Calculated properties

When arsenic-site germanium in zinc-blende gallium arsenide (defect charge -1, carrier-phonon scattering not included) is calculated with PBEsol (partly with r²SCAN force constants) + T-matrix and Boltzmann transport (remark: the same calculation in r2SCAN missed its lab check on dopants that give free carriers; the defect's scattering is probably a little low; the change in the bonds probably reaches beyond the atoms calculated), the k<sub>L</sub> (300 K, defect conc. 1e17 cm⁻³) is 35.9 W m-1 K-1, the 300 K lattice thermal conductivity at a defect density of 1E18 cm-3 is 35.9 W m-1 K-1, the lattice thermal conductivity at 300 K for a defect concentration of 1 × 10¹⁹ cm⁻³ is 35.6 W m-1 K-1, the k<sub>ph</sub> (300 K, defect conc. 1e20 cm⁻³) is 33.3 W m-1 K-1 and the lattice part of the thermal conductivity at 300 K with 1 × 10²¹ defects per cm³ is 24.3 W m-1 K-1.
When the gas-phase reaction LaCp2(nPr) → LaCp2 + nPr is calculated with a collision-limit estimate on CCSD(T)//PBE0-D3(BJ) (remark: not checked against measurements; a large T1 diagnostic), the upper limit of log10 k∞ (k∞ in s⁻¹) at 200 °C is -10.7, the upper limit of log10 k∞ (k∞ in s⁻¹) at 300 °C is -5.5 and the upper limit of log10 k∞ (k∞ in s⁻¹) at 400 °C is -1.8.
When an O atom (neighbours In at 2.02 Å (which has 4 O), In at 2.06 Å (5 O), In at 2.16 Å (6 O)) in amorphous oxide of In and Ga in the atomic ratio 1:1 (non-defective cell, melt-quench realization 1, spectrum broadened by 1 eV, photon energies calibrated using the experimental ZnO peak) is calculated with r²SCAN with a full core hole (remark: not checked against measurements; a learned potential made the glass), the cross section at the 1st of 3 maxima in the O K-edge NEXAFS spectrum is 0.93 Mb, the oxygen K-edge photoabsorption cross section at peak 2 of 3 is 0.70 Mb and the σ<sub>peak</sub> (O K-edge XAS, peak 3 of 3) is 0.62 Mb.
We ran TASK on r²SCAN geometries on InAs (F-43m) at a substitutional S doping level of 2.8×10²⁰ cm⁻³ (As-site dopant fraction x = 1.56%) (without spin-orbit coupling, r2SCAN+rVV10 cell size and shape kept as before doping, periodically spaced neutral dopants) (remark: the same calculation in HSE06 missed its lab check) and found that its calculated doping-induced change in the separation of the host-like conduction and valence band edges is -0.027 eV.
When a Ga vacancy with added H near the interface of amorphous Al2O3 on amorphous InGa3Zn2O8 (2.2 Å into the amorphous InGa3Zn2O8 from interface 1) is calculated with TASK (remark: one site in one model; a metastable level in HSE06; the glass itself may hold the carrier; the defect moves or rebonds away from this site; the same calculation in HSE06 missed its lab check), the trap energy E<sub>T</sub> − E<sub>V</sub> for the -1/-2 transition, with respect to the a-InGa<sub>3</sub>Zn<sub>2</sub>O<sub>8</sub> valence band is 0.20 eV.
When a Zn atom (bonded to 5 O; 3.70 Å from the defect) at an O vacancy (charge 0; the missing O was bonded to 2 Ga and 1 Zn; nearest metals Zn at 1.5 Å, Ga at 1.6 Å, Ga at 2.3 Å, Ga at 2.5 Å and Ga at 3.4 Å) in amorphous multicomponent oxide with In, Ga and Zn cations in a mole ratio of 2:1:1 is calculated with LAK on r²SCAN geometries (remark: such values missed their lab check; a learned potential made the glass), the ⁶⁷Zn quadrupolar coupling constant C_Q is -20.8 MHz.
When mercury on a lattice site in diamond-cubic germanium (net spin moment: 2 μB for charge 0, 1 μB for charge -1) is calculated with HISS (remark: the spin is unsure; a real capture probably passes through an excited state; the carrier changes its orbital on the way; from an extrapolated curve; such barriers missed their lab check, and real ones can be far lower), the height of the crossing point above the initial-state minimum in the configuration coordinate diagram, hole capture at q = -1 is 0.04 eV.
We ran r2SCAN on molybdenum in an interstitial position in cubic yttrium oxide (space group Ia-3) (remark: the spin is unsure; a lower state may be missing) and found that its number of unpaired electrons (q = 0) is 0.0, its m<sub>loc</sub>(Mo), q = +5, PAW-sphere projection is 0.79 μ_B, its m<sub>loc</sub>(Mo), q = +4, PAW-sphere projection is 1.47 μ_B, its m<sub>loc</sub>(Mo), q = +3, PAW-sphere projection is 2.28 μ_B, its m<sub>loc</sub>(Mo), q = +2, PAW-sphere projection is 1.55 μ_B and its m<sub>loc</sub>(Mo), q = +1, PAW-sphere projection is 0.75 μ_B.
We ran r²SCAN + Boltzmann transport with a constant mean free path on marcasite-type cobalt diantimonide (r2SCAN cell and atomic positions, with b > a > c) (remark: this method missed its lab check; a component's sign depends on the scattering that is assumed; so anisotropic that a polycrystal's value can lie far from the mean) and found that its ordinary Hall effect (OHE) coefficient in a weak a-axis magnetic field at 295 K (negative for electrons) is 0.979 ×10⁻¹⁰ m³/C, its ordinary R<sub>H</sub> (B ∥ b, B → 0, 295 K) is 1.04 ×10⁻¹⁰ m³/C, its low-field ordinary R<sub>H</sub> (295 K, H ∥ c) is 21.1 ×10⁻¹⁰ m³/C and its ordinary Hall coefficient R<sub>0</sub> in the weak-field limit at 295 K, averaged over directions (negative for electron-like carriers) is 7.69 ×10⁻¹⁰ m³/C.
When gas-phase silyl group transfer between HfF<sub>4</sub> and SiH<sub>2</sub>Cl<sub>2</sub> producing Hf(SiHCl<sub>2</sub>)F<sub>3</sub> and HF is calculated with CCSD(T)//ωB97X-D3(BJ) (remark: not checked against measurements), the heat of reaction ΔH at 298 K is 218.0 kJ/mol.
We ran LC-ωPBE-D3(BJ)/SMD//B3LYP-D4 on H<sub>3</sub>O⁺-assisted hydrolytic cleavage of the Si–O linkage of SiF<sub>3</sub>-OGe(OH)<sub>3</sub> (a molecular model of SiGe oxide) in water (plus 3 explicit H2O, etchant conc. 1 M, proceeding associatively) (remark: this method missed its lab check; in ωB97M-V/SMD it lies below a neighboring minimum, so is no barrier from that side; probably too high, as the hydronium must stay beside the bond) and found that its ΔG‡ for H transfer via TS3 measured from the separated reactants at 25 °C is 48.6 kJ/mol.
When an intermediate in the insertion CrO<sub>2</sub>Cl<sub>2</sub>(g) + SiH<sub>2</sub>(g) → CrO<sub>2</sub>(SiH<sub>2</sub>Cl)Cl(g) (singlet spin state, old bonds retained alongside the new) is calculated with PW6B95-D3(BJ)//ωB97X-D3(BJ) (remark: not checked against measurements), the enthalpy change from the free reactants at 298 K is -114.0 kJ/mol.
We ran B2GP-PLYP-D3(BJ)//ωB97X-D3(BJ) on the gas-phase dissociation In(MeCp)Me2 → In(MeCp)Me + CH3 (remark: not checked against measurements) and found that its 0 K bond dissociation energy is 2.43 eV.
We ran scalar-relativistic LDA on an isolated pair of neutral N and Bi atoms (lowest electronic state found, relative to the separate atoms) (remark: not checked against measurements) and found that its pair interaction energy at an interatomic distance of 0.5 Å is 945.8 eV, its pair interaction energy at an interatomic distance of 0.6 Å is 532.6 eV and its pair interaction energy at an interatomic distance of 0.7 Å is 312.3 eV.
When a surface O atom (bonded to 2 H and Hf; donating an H bond to O; 0.4 Å above the adsorbate-free surface's top heavy atom) beside reacted EtCOOH (split into C3H5O2 (on Hf) and H (on O)) on hydroxylated monoclinic HfO<sub>2</sub>(-111) surface (2.3 terminal OH/nm², 2.3 bridging OH/nm²) (θ = 0.76 nm⁻²) is calculated with PBEsol ΔSCF on r²SCAN+rVV10 geometries (remark: its lab check passed, but had no case like this; other products may be lower), the oxygen 1s ionisation energy referred to the adsorbate-free surface's vacuum level after calibration against a single measured line is 538.36 eV and the O 1s relative binding energy (substrate line set to zero) is 3.02 eV.
When the dipolar dissociation (DD) channel e⁻ + CoH(CO) → H⁻ + [Co(CO)]⁺ + e⁻ (gas phase) is calculated with CCSD(T)//ωB97X-D3(BJ) (remark: not checked against measurements), the thermochemical threshold E<sub>th</sub>(0 K) is 9.18 eV.
When the surface dissociation step H<sub>2</sub>(ad) → 2 H(ad) on molybdenum(111) is calculated with optB88-vdW//rev-vdW-DF2 (remark: not checked against measurements), the ΔE of reaction with adsorbates at infinite separation is -0.91 eV.
When the band of the O-H stretch of hydrogen-bonded OH bonded to Si (5 modes per cell) on α-quartz SiO2(10-10) with 7.6 vicinal silanols per nm² (1.3 nm² supercell) is calculated with r²SCAN+rVV10 (remark: such values missed their lab check in r2SCAN+rVV10; rough for a hydrogen-bonded group), the anharmonic wavenumber estimated from a Morse potential is 3145 1/cm.
We ran HSE06 (relaxed in HSE06) on Cl_O in amorphous In-Ga oxide (In:Ga = 1:2) (parent site O, CN = 3: Ga 1.83 Å, In 2.06 Å, In 2.15 Å, Fermi level: CBM, references: ½Cl<sub>2</sub>, ½O<sub>2</sub>) (remark: a learned potential made the glass; not checked against measurements; one site in one model) and found that its energy required to form the defect in charge state +1 is 2.35 eV and its energy required to form the defect in charge state -1 is 2.96 eV.
When the extrinsic stacking fault on (111) in Ag (space group Fm-3m) is calculated with r2SCAN (remark: not checked against measurements), the fault energy per unit area is 18.9 mJ/m² and the unrelaxed fault energy is 19.1 mJ/m².
We ran rev-vdW-DF2 on CH<sub>2</sub>NH<sub>2</sub>(a) → CH<sub>2</sub>(a) + NH<sub>2</sub>(a) at the Si-terminated NiSi<sub>2</sub>(111) surface (remark: this method missed its lab check) and found that its reaction barrier measured from the adsorbed reactant is 0.96 eV.
When a metal with a share of the trapped electrons at an O vacancy holding one H (charge -1; with two electrons trapped on metals) in amorphous multicomponent oxide with In, Ga and Zn cations in a mole ratio of 2:1:2 is calculated with r²SCAN ΔSCF (remark: not checked against measurements; a learned potential made the glass; some sites may ionize in a larger cell; some sites aren't minima in HSE06; some sites include a lasting rearrangement of the glass; most sites are probably less stable than at charge +1), the 1-sigma scatter of the In 3d core-electron binding energy shift (ΔCEBE) across 10 sites where the atom concerned is indium is 0.22 eV.
When Sb-substituted polar orthorhombic Hf<sub>0.5</sub>Zr<sub>0.5</sub>O<sub>2</sub> with Sb on 6.25% of cation sites and 1.56% of the O sites vacant to compensate it (at zero stress, single quasirandom Hf<sub>15</sub>Zr<sub>15</sub>Sb<sub>2</sub>O<sub>63</sub> supercell without domain walls, tensor axes: 1 long axis, 3 along P (P = 0 in fluorite)) is calculated with PBEsol (remark: not checked against measurements), the piezoelectric coefficient d<sub>33</sub> is -2.0 pm/V, the piezoelectric coefficient d<sub>31</sub> is -2.7 pm/V, the piezoelectric coefficient d<sub>32</sub> is -2.5 pm/V, the piezoelectric coefficient d<sub>15</sub> is -3.4 pm/V, the piezoelectric coefficient d<sub>24</sub> is 8.4 pm/V and the effective piezoelectric coefficient d33,f of a clamped film along c is -3.65 pm/V.
When the aqueous half-reaction [Cu(HS)(H2O)4]⁺ + e⁻ ⇌ [Cu(HS)(H2O)] + 3 H2O (ligand, in any protonation state: sulfide) is calculated with LC-ωPBE-D3(BJ)/SMD//B3LYP-D4 with no outer waters and a literature proton hydration energy (remark: the same calculation in ωB97M-V/SMD missed its lab check; the method's mean absolute error on like measurements is 0.44 V), the E°_red (vs. SHE) is 0.94 V.
We ran PBEsol on r²SCAN geometries on an extra Al atom in porous organosilicate glass (SiCOH) with two methyl groups to three Si (charge +1, mean over cells) (remark: not checked against measurements; the glass is a bond-switching model) and found that its barrier for 10 Å migration out of its deepest site is 3.26 eV.
We ran r2SCAN on an In atom (bonded to 5 O at 2.07 to 2.29 Å) (the lower in coupling of 2 such) in amorphous oxide of In and Ga in the atomic ratio 3:1 (pristine, quenched model 2) (remark: such values missed their lab check, which had only other elements; a learned potential made the glass) and found that its C_Q(¹¹⁵In) is -177 MHz and its asymmetry η<sub>Q</sub> of the quadrupole coupling tensor is 0.89.
We ran LAK on r²SCAN geometries on a Ga atom (bonded to 5 O; 3.72 Å from the defect) at an O vacancy (charge +2; the missing O was bonded to 1 In and 3 Zn; nearest metals Zn at 2.0 Å, Zn at 2.3 Å, In at 2.4 Å, Zn at 2.6 Å and Zn at 3.3 Å) in amorphous In-Ga-Zn oxide (In:Ga:Zn = 1:1:4) (remark: such values missed their lab check; a learned potential made the glass) and found that its ⁷¹Ga C_Q is -13.0 MHz.
When one Rh atom on free-standing graphene with a single C vacancy under 4% biaxial tensile strain (adsorption site, 71-atom periodic sheet) is calculated with r²SCAN+rVV10, the Φ (atom side) is 4.31 eV.
When a doubly H-occupied O vacancy in amorphous indium gallium oxide (In/Ga = 2/1) (site mean) is calculated with HSE06 (relaxed in HSE06) (remark: a learned potential made the glass; not checked against measurements; the RPA puts such levels lower in energy), the (2+/0) defect level below the bottom of the conduction band is -0.87 eV and the (+2/0) charge transition level below the conduction band minimum, after any downhill hop in each charge state is -0.84 eV.
We ran vdW-DF2 on Me3In adsorbed on clean Rh(111) (coverage 1.01 per nm², reacted: split into InCH3 (on Rh) and 2 × CH3 (on Rh), 2 In-C bonds opened) (remark: the same calculation in r2SCAN+rVV10 missed its lab check) and found that its energy of reactive adsorption from the gas phase, negative for exothermic adsorption is -2.43 eV.
When oxygen-site selenium in periclase (magnesium oxide) (under the most favourable growth conditions for the dopant, Δμ_Se = -0.04 eV and Δμ_O = -3.04 eV relative to the elemental phases) is calculated with r²SCAN with HSE06 band edges (remark: an unsure finite-size correction; not checked against measurements), the ΔE<sub>f</sub>(q = +4) with the Fermi energy at the VBM is 2.05 eV and the ΔE<sub>f</sub>(q = +3) with the Fermi energy at the VBM is 2.42 eV.
When a free-standing ZrO<sub>2</sub> slab (parent phase: tetragonal P42/nmc, orientation: (100), cation layers: 8) (indexed in a 3.6 × 3.6 × 5.2 Å basis, double-sided NH<sub>3</sub> adsorption, 1 per side per 37 Å² cell) is calculated with r²SCAN+rVV10 (remark: not checked against measurements; it may have no barrier to the lower form; only metastable), the surface stress along the 5.20 Å cell edge (tensile positive) is -0.02 N/m, the diagonal component of the surface stress tensor perpendicular to the 5.20 Å lattice vector (tension taken as positive) is 1.68 N/m and the magnitude of the surface shear stress along the 5.20 Å cell edge is 0.25 N/m.